Simulation summary

| Formula | Method | Remark | Result |
|---|---|---|---|
| silicon boron oxide glass (B/(Si+B) = 0.24) | r²SCAN | a learned potential made the glass | static dielectric constant ε_0 3.742 |
| Ge–Te glass (34 at.% Ge and 66 at.% Te) | r2SCAN with HSE06's shift | a learned potential made the glass | n(1550 nm) 4.679 |
| amorphous Hf84Al16 oxynitride with 42% N | r2SCAN with HSE06's shift | a learned potential made the glass | calculated Tauc gap energy E_T 3.444 eV; n(633 nm) 2.329 |
| Ga–Sb–Te–Se glass (11 at.% Ga, 16 at.% Sb, 56.2 at.% Te and 16.8 at.% Se) | r2SCAN+D3 | a learned potential made the glass | ΔE_f -0.117 eV/atom |
| titanium tantalum oxide glass (Ta/(Ti+Ta) = 0.11) | r2SCAN+rVV10 | a learned potential made the glass | density ρ 4.495 g/cm^3; E-modulus 119.857 GPa; mean cationic coordination number ⟨CN⟩ 5.655; bond length (mean) 1.944 Å; energy of formation -3.255 eV/atom |
| GeS glass (atomic ratio Ge:S = 25:75) | r2SCAN+rVV10 | a learned potential made the glass; this method failed its lab check; its conductivities tend to be low | κ_AF at 300 K 0.178 W/m·K; thermal diffusivity (300 K) 0.139 mm²/s |
| (Hf0.55Zr0.45)O2 glass | r2SCAN+rVV10 | a learned potential made the glass | Cahill-Pohl lower limit to the thermal conductivity at 300 K 0.97 W/m·K; high-temperature minimum thermal conductivity (Cahill model) 1.1 W/m·K; longitudinal sound velocity 5.19 km s⁻¹; v_T 2.71 km s⁻¹ |
| TaTiAlOx glass (Ta:Ti:Al = 55:38:7) | r²SCAN | a learned potential made the glass | static dielectric constant ε_0 21.509 |